Computed values

| Formula | Case | Theory | Remark | O 1s core-level binding energy shift relative to the O average in the defect-free film [eV] |
|---|---|---|---|---|
| amorphous oxide of In and Zn in the atomic ratio 1:5 | O atom (neighbours Zn at 1.86 Å (which has 2 O), Zn at 2.01 Å (4 O), Zn at 2.01 Å (4 O), In at 2.15 Å (5 O); 3.23 Å from the defect) at interstitial H (charge -1; as H on metal; nearest metals Zn at 1.7 Å, Zn at 1.7 Å, Zn at 1.9 Å, Zn at 3.1 Å and Zn at 3.2 Å) | r2SCAN ΔSCF | not checked against measurements; a learned potential made the glass; usually not the lowest form at this charge; without the cell's charged background, about 0.2 eV higher per unit of positive charge | 0.50 |